Calculated properties

Compound  Space group  Case  Theory  Remark  Result  experiment
BN  -  recoiling N atom, hexagonal BN structure, bonded to 3 B, 192-atom cell at 0 K, at r2SCAN+rVV10's lattice, kicked about 3° off [10-10], 57° from pointing at a bonded neighbour, on a line that passes 0.1 Å from the B atom 2.9 Å ahead, one trajectory after a recoil of 32.6 eV  HSE06 on r2SCAN geometries  not checked against measurements  maximum potential energy along the trajectory relative to the perfect crystal 24.91 eV  -
β-Si3N4(0001) with 6.0 OH and 6.0 NH per nm²  -  N atom (in C10H31N5Ta, which has no bond to the surface; bonded to H, 2 C and Ta; donating an H bond to O) of reacted Ta(NMe2)5 (turned into C10H31N5Ta (with H from the slab, with no bond to the surface)), coverage 0.67 per nm²  r2SCAN ΔSCF on r2SCAN+rVV10 geometries  not checked against measurements; the surface is metastable, as it has a lower form; other products may be lower  N 1s core-level shift vs. N bonded to 2 C and Ta in gas-phase Ta(NMe2)5, averaged over 5 such atoms 2.27 eV; ground-state (initial-state) contribution to the N 1s binding-energy shift relative to N bonded to 2 C and Ta in gaseous Ta(NMe2)5, averaged over 5 such atoms 2.54 eV; ΔEFS, final-state part of the N 1s CLS referenced to N bound to 2 C and Ta in gaseous Ta(N(CH3)2)5, mean of 5 such atoms -0.27 eV  -
chlorine atom adsorbed on Ni/Si-terminated NiSi (111) at a CH2CHCH2 precoverage of 1.7 per nm²  -  1.16 nm² cell  optB88-vdW//rev-vdW-DF2  the same calculation in rev-vdW-DF2 missed its lab check on clean surfaces  adsorption energy (negative values indicate binding) -3.90 eV; adsorption energy relative to that on the clean surface (positive = destabilized) -0.08 eV  -
O-precovered Ru(0001) (0.25 ML, hcp sites, 2×2)  -  C atom (bonded to 3 H and C; one of 3 alike) of intact adsorbed (3-aminopropyl)triethoxysilane, coverage 0.57 per nm²  r2SCAN+rVV10  -  carbon–hydrogen bond length 1.09 Å; bonded C–C distance 1.51 Å; height above the topmost non-hydrogen atom of the adsorbate-free surface 5.0 Å  -
amorphous SiO2 with 4.1 OH per nm²  -  etch step (*O)2Si(OH)2 + HF(g) → (*O)SiF(OH)2 + *OH (HF breaking the Si-O back bond), at a site where one Si atom starts bonded to O at 1.60, O at 1.63, O at 1.64, O at 1.64 Å, 1.45 nm² cell  HSE06-D3(BJ)//r2SCAN+rVV10  r2SCAN+rVV10 missed its lab check on barriers; one patch of a glass that a learned potential made; one site of one small amorphous model; the surface is metastable, as it has a lower form  ΔE‡ relative to the adsorbed state 1.31 eV; activation energy of the reverse reaction 1.03 eV  -
reaction AlH(Cp)* → Al(Cp)* + H* on Al/Cu-terminated θ-CuAl2(101)  -  -  optB88-vdW//rev-vdW-DF2  this method puts whole depositions too far uphill  ΔEr (each adsorbed species calculated separately) -0.12 eV  -
cluster of 3 Sn atoms on a single layer of 1T-HfS2  -  lowest form found, unreacted with the surface  DFT-PBEsol  the same calculation in r2SCAN+rVV10 missed its lab check; the program warned about an electronic state  Eb/n relative to isolated gas-phase atoms (positive = bound) 2.70 eV  -
adatom of oxygen on the ZrSi2(021) surface terminated by silicon atoms  -  axes c < a < b, 1.6 O atoms/nm², most stable site  BEEF-vdW on rescaled rev-vdW-DF2 geometries  the same calculation in rev-vdW-DF2 missed its lab check on pure metals  adsorption energy Ead of oxygen with μ_O = E(H2O) − E(H2) (gas-phase molecules, Ead < 0 exothermic) -1.39 eV  -
Nb3Al  Pm-3n, #223  free-standing 0.49 nm thick (111) film, 7 atomic layers, both faces Al-terminated  RPBE on rescaled r2SCAN geometries  not checked against measurements  excess energy with respect to bulk at 0 K with metallic aluminum as the reference for surplus atoms 0.808 eV per atom; nominal-area surface energy γ (0 K, excess atoms at the chemical potential of bulk Al metal) 1.77 J/m²  -
amorphous In2O3  -  hydroxyl's O at interstitial H (charge +1)  LAK with a full core hole on r2SCAN geometries  such values missed their lab check; a learned potential made the glass; some sites aren't minima in HSE06; some sites include a lasting rearrangement of the glass  O K-edge XAS centroid (528–548 eV, 1 eV broadening, calibrated to the measured ZnO peak, averaged over 29 sites) 539.17 eV; lowest of 29 site-resolved oxygen K-edge absorption centroids (taken from 528 to 548 eV, spectra broadened by 1 eV and calibrated to the experimental ZnO peak) 538.38 eV; center of gravity of the O K-edge absorption spectrum between 528 and 548 eV (broadened by 1 eV, calibrated against the measured peak of ZnO, highest of 29 sites) 539.88 eV; O K-edge NEXAFS centroid variability between sites (1 SD, n = 29) 0.28 eV; E_centroid (O K-edge XAS, 528–548 eV, 1 eV broadening, calibrated to expt. ZnO peak, avg. of the 6 sites bonded to 2 In) 539.10 eV; E_centroid (O K-edge XAS, 528–548 eV, 1 eV broadening, calibrated to expt. ZnO peak, avg. of the 22 sites bonded to 3 In) 539.19 eV  -
Ru diffusion along the Σ5(310)[001] STGB in fcc Ir  -  -  RPBE  the same calculation in r2SCAN missed its lab check  energy of substitutional Ru relative to the lowest-energy Ru configuration there 0.00 eV; relative stability of the Ru interstitial/interstitialcy (energy above the lowest-energy Ru state there) 1.51 eV  -
hydroxylated monoclinic HfO2(001), with 7.6 bridging OH per nm²  -  one impact of a neutral 25 eV Ar atom, incident along the normal, aimed at a point 0.1 Å from the highest Hf atom, on a line that passes 1.83 Å from O at the top and 1.78 Å from O 0.3 Å below the top, slab at 0 K, at the moment of the greatest force on the projectile  RPBE on r2SCAN geometries  not checked against measurements; one trajectory, not a mean  potential energy V (zero for the slab at rest with the projectile far away) 20.41 eV  -
H diffusion toward the bulk at the (0001) face of Co in its ferromagnetic state  -  the most weakly bound atom of an adsorbed layer of 10.5 H atoms/nm² (5 per cell), with the others left on the surface, from its most stable site on the surface to that up to 2.15 Å deep, no tunneling  r2SCAN+rVV10 + harmonic transition-state theory on rescaled rev-vdW-DF2 geometries and vibrations  not checked against measurements  base-10 logarithm of the rate constant in s⁻¹ at 200 °C 3.7; base-10 logarithm of the rate constant in s⁻¹ at 300 °C 5.3; base-10 logarithm of the rate constant in s⁻¹ at 400 °C 6.5  -
InP  -  Cr substitutional on In, net spin 2 μB at charge +1 and 3 μB at charge 0  r2SCAN + one-dimensional multiphonon theory with HSE06 coupling  may be a broken-symmetry spin state; such values missed their lab check badly, and real capture can be far faster  σp(T = 300 K) for direct multiphonon capture of a hole at a defect of charge 0 1.6e-14 cm²  -
aqueous-phase scission of the tantalum–oxygen bond in TaO(OH)2-OTaO(OH)2 (a molecular model for Ta2O5) by the OH⁻ ion  -  1 further explicit water, etchant at 1 mol/L, hydrolysis  PBE0-D3(BJ)/SMD//B3LYP-D4  this method missed its lab check; the change with temperature is unreliable; the metal has fewer neighbors than in many solids, so may react far more easily than its film; the metal may hold too few waters; with so few waters the barrier may be far off; ωB97M-V's barriers on metals are below measured ones; forms with a further bridge, which can be much lower, were left out  log10 of the pseudo-first-order Eyring rate constant per bond in s⁻¹ at 80 °C and 1 mol/L etchant 6.9  -
second saddle point along the reaction coordinate for Al–N cleavage by HF2⁻ in water (AlN modeled as an Al(OH)F(H2O)-NHAl(OH)2(H2O) cluster)  -  3 further explicit waters, etchant at 1 mol/L, a path on which the metal first binds the new group; at this point: Al-F forms  ωB97M-V/SMD//B3LYP-D4  -  Wiberg bond index of the Al–N bond to the leaving group 0.43; net atomic charge of the aluminum centre from intrinsic atomic orbitals 1.51 e; leaving N atom charge (IAO) -1.05 e; forming-bond Al–F Wiberg index 0.12  -
(Li, Ta)-codoped GaN in the rocksalt structure (8.33% and 8.33% of cation sites, respectively)  -  stress-free, one quasi-random Ga40Li4Ta4N48 cell  DFT (LDA)  the same calculation in HSE06 missed its lab check  calculated band gap (counting any defect levels) 1.51 eV  -
reaction Al(acac)I* → Al(acac)* + I* on Al/Cu-terminated η2-CuAl(001) (axes b < c < a)  -  acac: acetylacetonate  r2SCAN+rVV10//rev-vdW-DF2  the same calculation in rev-vdW-DF2 missed its lab check; the top lies below the separated reactants or products  energy barrier for the surface reaction from the adsorbed initial state 0.58 eV  -
clean bixbyite-type Y2O3(111)  -  etch step CH3F(g) → CH3 (on 1 O) + F (on 3 Y) (CH3F breaking its C-F bond), 1.94 nm² cell  transition-state theory on RPBE//r2SCAN+rVV10  not checked against measurements  log10(r/s⁻¹) for barrier crossing per vacant site from the gas at 1 Torr and 250 °C -9.3; log10(r/s⁻¹) for barrier crossing per vacant site from the gas at 1 Torr and 600 °C -4.3; decadic logarithm of the barrier-crossing rate constant in s⁻¹ from the adsorbed state at 25 °C -11.7; decadic logarithm of the barrier-crossing rate constant in s⁻¹ from the adsorbed state at 250 °C -1.4; decadic logarithm of the barrier-crossing rate constant in s⁻¹ from the adsorbed state at 600 °C 4.1  -
amorphous SiBCN network in which 8% of the atoms are hydrogen (simulation cell Si28B24N54C8H10)  -  reaction B-C + CH3OH → B-OCH3 + H-C of one molecule with one B-C bond, at one 1.53 Å bond picked for a low transition state, with the attacked B bonded to 2 N and 1 C, and the leaving C to 2 B and 2 Si at angles of 86°, 113° and 129° to the bond, in the product  r2SCAN+rVV10  the glass is a bond-switching model  QTAIM charge of the attacked B center 2.30 e; net Bader charge on the departing C -2.00 e; Bader charge on the O atom of the molecule -1.37 e; Bader charge of the transferred hydrogen -0.02 e  -
metal-ferroelectric-metal stack of (111)-oriented Pca2_1 Hf0.5Zr0.5O2 and Pt(111) electrodes at zero bias  -  6 cation planes thick, ordered alloy, fcc Pt strained to fit the film, abrupt single-domain model, polarization counted from cubic fluorite, with 1/2 O removed and 1/2 N added for each outermost cation at its top interface, at the top electrode  TASK on r2SCAN+rVV10 geometries  the same calculation in r2SCAN+rVV10 missed its lab check; an electrode reconstructed; includes any change in the interface's bonding  ΔΦB for electrons (P away from electrode − P toward electrode) -0.15 eV  -
RuAl  Pm-3m, #221  free-standing 1.12 nm thick (111) film, 13 atomic layers, both faces Al-terminated, with 6.5 O atoms/nm² adsorbed in an ordered layer on the top face  PBEsol on rescaled r2SCAN geometries  -  electronic density of states D(EF) per atom of the conducting material 0.893 states/(eV atom)  -
Ni2Al3  P-3m1  interstitial N, another low site, N next to 4 Al and 1 Ni, 1.58 Å from the nearest ideal Ni site  r2SCAN+rVV10 on rescaled r2SCAN geometries  not checked against measurements; the lowest interstitial has a host atom off its site, which may take a high barrier to reach  energy above the r2SCAN most stable configuration, 4-fold Al-coordinated N with host Ni shifted from its lattice positions, ZPE not included 0.09 eV  -
β-Ga2O3  -  Ir substitutional on Ga, in its lowest form at each charge  DFT-r2SCAN  not checked against measurements  charge-state transition level (+1/0) referenced to the VBM 1.65 eV; pressure coefficient of ε(+1/0) − EV 7 meV/GPa; pressure dependence of the (+1/0) level depth below EC, d(EC − ET)/dP 38 meV/GPa  Ga2O3 (C2/m): defect level below the conduction band 2.25 eV (single crystal, for Ir, deep donor, Ir3+/Ir4+, Ga(II) site, optical threshold, photoinduced IR absorption)
MoOCl4(a) → MoCl4(a) + O(a) on Si-terminated Mo3Si(110) predosed to a coverage of 14.8 H atoms/nm²  -  1.35 nm² cell  optB88-vdW//rev-vdW-DF2  the same calculation in rev-vdW-DF2 missed its lab check on clean surfaces' barriers; the layer rearranges into a higher form than its reference, and a lower one may exist; it may split as it lands; the saddle has no imaginary mode on a rigid slab; the saddle is mainly another motion than the bond's breaking  energy barrier for the surface reaction from the adsorbed initial state 0.66 eV  -
GaN  -  O substitutional on N complexed with a B substitutional on Ga, charge +1, Cs symmetry, local vibrational mode: the 6th highest of 10, mostly of atoms other than the defect's B and O, in a phonon gap  DFT-r2SCAN  its lab check passed, but had no case like this  mode frequency (harmonic) 497 cm^-1  -
hydrogen interstitial near the heterointerface of an amorphous La2O3 film on amorphous HfO2  -  5.3 Å into the amorphous La2O3 from interface 2, bonded to 1 La + 1 O at charge +1, bonded to 3 La at charge -1  TASK  one site in one model; a metastable level in HSE06; includes a wider rearrangement of the stack; the H stays a proton, with its electrons on the stack's own atoms; the same calculation in HSE06 missed its lab check  Fermi level above the amorphous La2O3 VBM at which charge states +1 and 0 have equal formation energy 4.18 eV; Fermi level above the amorphous La2O3 VBM at which charge states 0 and -1 have equal formation energy 0.81 eV  -
N2 adsorbed on θ-TaN(0001), with a full layer of NH in the places of the next N  -  coverage 1.12 per nm², intact  vdW-DF2  not checked against measurements; an idealized termination  E_ads (negative for stable adsorption) -0.13 eV  -
Ti  P6_3/mmc, #194  P trapped at a vacancy  RPBE on rescaled r2SCAN geometries  not checked against measurements  log10 of the vacancy-to-host-atom ratio at which half of the phosphorus is trapped at 100 °C -36.6; log10 of the vacancy-to-host-atom ratio at which half of the phosphorus is trapped at 400 °C -20.6; log10 of the vacancy-to-host-atom ratio at which half of the phosphorus is trapped at 800 °C -13.2  -
4H-SiC  P6_3mc, #186  Cl substitutional on C complexed with an As substitutional on Si, on the hexagonal site of Si and the quasi-cubic site of C, net spin 1 μB at charge +3 and 0 μB at charge +2  DFT-HSE06  the pair isn't bound at some charges  charge-state transition level (+3/+2) referenced to the VBM 0.86 eV; charge-state transition level (+3/+2) under the CBM 2.28 eV  -
Li-substituted CdTe (F-43m, 3.12% Li occupancy on the Cd site, 4.5×10²⁰ cm⁻³)  -  periodic array of neutral dopants, at the undoped r2SCAN+rVV10 lattice, no spin-orbit coupling  TASK on r2SCAN geometries  the same calculation in HSE06 missed its lab check  increase in the optical gap ΔEg,opt 0.302 eV; hole optical mass 0.641 m0; intraband plasma frequency 0.985 eV  -
zircon-type HfSiO4  -  Ti substitutional on Hf complexed with a Si-on-Hf antisite, in its lowest form at each charge  DFT-HSE06  the supercell may bias an open shell's anisotropy; not checked against measurements  ε(+1/0) − E_VBM at ΔV/V = +1.5% (hydrostatic) 0.788 eV; ε(+1/0) − E_VBM at +2% biaxial (001) strain 0.807 eV; defect level E(+1/0) − Ev in the most stable orientation, uniaxially stressed along [100] to -1% strain 0.812 eV; defect level E(+1/0) − Ev in the most stable orientation, uniaxially stressed along [100] to +1% strain 0.774 eV  -